Simulation summary

Within r2SCAN + SOC, p-type carriers in rhombohedral scandium tungsten nitride ScWN3 in #161 is found to have a Seebeck coefficient at 600 K (doping 1e+18 per cm³) of 850 μV/K, a Seebeck coefficient at 600 K (doping 1e+19 per cm³) of 652 μV/K, a Seebeck coefficient at 600 K (doping 1e+20 per cm³) of 454 μV/K and a Seebeck coefficient at 600 K (doping 1e+21 per cm³) of 256 μV/K.
Within r2SCAN + SOC, p-type carriers in tetragonal AgIn2SbTe2 in #119 (remark: The undoped crystal's own electrons and holes change the coefficient by 10 μV/K or more up to 10¹⁹ per cm³ at 300 K, up to 10¹⁹ at 600 K and up to 10²⁰ at 900 K, and the second set's often at heavier doping and lower temperature too. Those values, of which some even have their sign reversed, hang on the gap, and on giving electrons and holes the same relaxation time. r2SCAN usually makes a gap too narrow. HSE06 gives these bands a gap of 0.28 eV) is found to have a Seebeck coefficient at 600 K (doping 1e+18 per cm³) of -47 μV/K, a Seebeck coefficient at 600 K (doping 1e+19 per cm³) of 138 μV/K, a Seebeck coefficient at 600 K (doping 1e+20 per cm³) of 162 μV/K and a Seebeck coefficient at 600 K (doping 1e+21 per cm³) of 62 μV/K.
Within HSE06 + SOC, electron transport in monoclinic barium strontium magnesium fluoride Ba3SrMg4F16 in #8 is found to have a Seebeck coefficient at 600 K (doping 1e+18 per cm³) of -504 μV/K, a Seebeck coefficient at 600 K (doping 1e+19 per cm³) of -308 μV/K and a Seebeck coefficient at 600 K (doping 1e+20 per cm³) of -131 μV/K.
P-type carriers in trigonal SrMg5Bi4 intermetallic in #164 was studied in r2SCAN + SOC (remark: The undoped crystal's own electrons and holes change the coefficient by 10 μV/K or more up to 10¹⁹ per cm³ at 300 K, up to 10²⁰ at 600 K and up to 10²⁰ at 900 K, and the second set's often at heavier doping and lower temperature too. Those values, of which some even have their sign reversed, hang on the gap, and on giving electrons and holes the same relaxation time. r2SCAN usually makes a gap too narrow. HSE06 gives these bands no gap), where its Seebeck coefficient at 600 K (doping 1e+18 per cm³) equals -83 μV/K, its Seebeck coefficient at 600 K (doping 1e+19 per cm³) equals -33 μV/K and its Seebeck coefficient at 600 K (doping 1e+20 per cm³) equals 118 μV/K.
Within r2SCAN + SOC, electron transport in tetragonal zirconium nickel gallium antimonide Zr2Ni2GaSb in #122 (remark: The undoped crystal's own electrons and holes change the coefficient by 10 μV/K or more up to 10¹⁸ per cm³ at 600 K and up to 10¹⁹ at 900 K, and the second set's often at heavier doping and lower temperature too. Those values hang on the gap, and on giving electrons and holes the same relaxation time. HSE06 gives these bands a gap of 0.71 eV) is found to have a Seebeck coefficient at 600 K (doping 1e+18 per cm³) of -582 μV/K, a Seebeck coefficient at 600 K (doping 1e+19 per cm³) of -464 μV/K, a Seebeck coefficient at 600 K (doping 1e+20 per cm³) of -269 μV/K and a Seebeck coefficient at 600 K (doping 1e+21 per cm³) of -99 μV/K.
Electrons in Ag3SbSe4 in I-42m was studied in r2SCAN + SOC (remark: The undoped crystal's own electrons and holes change the coefficient by 10 μV/K or more up to 10¹⁸ per cm³ at 300 K, up to 10¹⁹ at 600 K and up to 10²⁰ at 900 K, and the second set's often at heavier doping and lower temperature too. Those values hang on the gap, and on giving electrons and holes the same relaxation time. r2SCAN can close a real gap. HSE06 gives these bands a gap of 0.45 eV), where its Seebeck coefficient at 600 K (doping 1e+18 per cm³) equals -55 μV/K, its Seebeck coefficient at 600 K (doping 1e+19 per cm³) equals -95 μV/K and its Seebeck coefficient at 600 K (doping 1e+20 per cm³) equals -111 μV/K.
P-type carriers in monoclinic magnesium beryllium sulfide MgBeS2 in #8 was studied in r2SCAN + SOC, where its Seebeck coefficient at 600 K (doping 1e+18 per cm³) equals 678 μV/K, its Seebeck coefficient at 600 K (doping 1e+19 per cm³) equals 480 μV/K, its Seebeck coefficient at 600 K (doping 1e+20 per cm³) equals 286 μV/K and its Seebeck coefficient at 600 K (doping 1e+21 per cm³) equals 126 μV/K.
Holes in ThAl4C4 in I4/m was studied in HSE06 + SOC, where its Seebeck coefficient at 600 K (doping 1e+18 per cm³) equals -80 μV/K, its Seebeck coefficient at 600 K (doping 1e+19 per cm³) equals 292 μV/K, its Seebeck coefficient at 600 K (doping 1e+20 per cm³) equals 261 μV/K and its Seebeck coefficient at 600 K (doping 1e+21 per cm³) equals 116 μV/K.
Within HSE06 + SOC, electron transport in triclinic CuAlCOCl4 in #2 (remark: The electrons are so heavy that they may hop rather than move in bands, which the calculation assumes) is found to have a Seebeck coefficient at 600 K (doping 1e+18 per cm³) of -818 μV/K, a Seebeck coefficient at 600 K (doping 1e+19 per cm³) of -619 μV/K, a Seebeck coefficient at 600 K (doping 1e+20 per cm³) of -421 μV/K and a Seebeck coefficient at 600 K (doping 1e+21 per cm³) of -222 μV/K.
Within HSE06 + SOC, electron transport in rhombohedral Ba2NBr in #166 is found to have a Seebeck coefficient at 600 K (doping 1e+18 per cm³) of -618 μV/K, a Seebeck coefficient at 600 K (doping 1e+19 per cm³) of -421 μV/K, a Seebeck coefficient at 600 K (doping 1e+20 per cm³) of -229 μV/K and a Seebeck coefficient at 600 K (doping 1e+21 per cm³) of -78 μV/K.
Electron transport in orthorhombic thallium pentaphosphide in #26 was studied in r2SCAN + SOC, where its Seebeck coefficient at 600 K (doping 1e+18 per cm³) equals -642 μV/K, its Seebeck coefficient at 600 K (doping 1e+19 per cm³) equals -444 μV/K, its Seebeck coefficient at 600 K (doping 1e+20 per cm³) equals -252 μV/K and its Seebeck coefficient at 600 K (doping 1e+21 per cm³) equals -86 μV/K.
P-type carriers in monoclinic strontium bismuth oxide SrBiO3 in #12 was studied in r2SCAN + SOC (remark: The undoped crystal's own electrons and holes change the coefficient by 10 μV/K or more up to 10¹⁸ per cm³ at 600 K and up to 10¹⁹ at 900 K, and the second set's often at heavier doping and lower temperature too. Those values, of which some even have their sign reversed, hang on the gap, and on giving electrons and holes the same relaxation time. r2SCAN usually makes a gap too narrow. HSE06 gives these bands a gap of 0.97 eV), where its Seebeck coefficient at 600 K (doping 1e+18 per cm³) equals 371 μV/K, its Seebeck coefficient at 600 K (doping 1e+19 per cm³) equals 498 μV/K, its Seebeck coefficient at 600 K (doping 1e+20 per cm³) equals 306 μV/K and its Seebeck coefficient at 600 K (doping 1e+21 per cm³) equals 116 μV/K.